| crystal | space group | system | measured | theory | result |
|---|---|---|---|---|---|
| wurtzite GaN | - | -1.2% (11-20) biaxial strain | unstrained GaN (hexagonal, P63mc): a = 3.189, c = 5.186 Å; unstrained GaN (wurtzite, P63mc): density = 6.15 g/cm³ (300 K) | DFT (PBE) | lattice constant a 3.196 Å; c lattice constant 5.181 Å; D_calc 6.008 g cm⁻³; average nearest-neighbor distance 1.954 Å; minimum first-shell distance around Ga 1.954 Å; longest Ga bond length in the first coordination shell 1.961 Å |
| HfZrGe2O8 | #47 | -1% (001) biaxial strain | - | DFT (PBE) | lattice constant a 3.061 Å; b-axis lattice constant 6.601 Å; c lattice constant 6.740 Å; D_calc 6.621 g cm⁻³; average nearest-neighbor distance 1.975 Å; minimum first-shell distance around Hf 2.038 Å |
| Mn3Cd3O8 | #12 | -0.75% uniaxial deformation along [010] | - | DFT (PBEsol) | lattice constant a 10.85 Å; b-axis lattice constant 5.804 Å; c lattice constant 6.292 Å; D_calc 6.273 g cm⁻³; average nearest-neighbor distance 1.985 Å; minimum first-shell distance around O 1.907 Å |
| Cs2PdF6 | #225 | +2% uniaxial deformation along [111] | unstrained Cs2PdF6 (cubic, Fm-3m): a = 9.01 Å | r2SCAN meta-GGA | lattice constant a 9.009 Å; D_calc 4.418 g cm⁻³; average nearest-neighbor distance 2.203 Å; minimum first-shell distance around Pd 1.925 Å; longest Pd bond length in the first coordination shell 1.925 Å; average transverse strain -0.592 % |
| Hf2NbTi2C5 | #160 | +0.75% (0001) biaxial strain | - | DFT (PBE) | lattice constant a 3.207 Å; c lattice constant 38.66 Å; D_calc 8.764 g cm⁻³; average nearest-neighbor distance 2.238 Å; minimum first-shell distance around C 2.213 Å; longest C bond length in the first coordination shell 2.313 Å |
| wurtzite BeO | - | -3% uniaxial deformation along [0001] | unstrained BeO (wurtzite, P63mc): a = 2.698, c = 4.376 Å, density = 3.025 g/cm³ (single crystal) | DFT (PBEsol) | lattice constant a 2.711 Å; c lattice constant 4.246 Å; D_calc 3.074 g cm⁻³; average nearest-neighbor distance 1.624 Å; minimum first-shell distance around Be 1.624 Å; longest Be bond length in the first coordination shell 1.643 Å |
| CoNiB | #46 | -0.5% (001) biaxial strain | - | DFT (PBE) | lattice constant a 4.188 Å; b-axis lattice constant 4.949 Å; c lattice constant 5.002 Å; D_calc 8.229 g cm⁻³; average nearest-neighbor distance 2.111 Å; minimum first-shell distance around Ni 2.121 Å |
| corundum-type In2O3 | #167 | - | a = 5.49, c = 14.52 Å (corundum type), density = 7.31 g/cm³ (rhombohedral) | DFT (PBEsol) | lattice constant a 5.507 Å; c lattice constant 14.52 Å; D_calc 7.254 g cm⁻³; average nearest-neighbor distance 2.129 Å; minimum first-shell distance around In 2.129 Å; longest In bond length in the first coordination shell 2.255 Å |